DFT results

| formula | space group | theory | density of states at the Fermi energy [per eV per atom] |
|---|---|---|---|
| LaRh3Si2 | P6/mmm | r2SCAN meta-GGA | 0.23 |
| CaCu4P2 | P4_2/mnm | r2SCAN meta-GGA | 0.17 |